{"compound": "BrIRb₂", "space_group": "P4/mmm", "method": "optB88-vdW", "energy of mixing from RbI and RbBr in the Fm-3m structure [meV/atom]": 18.48}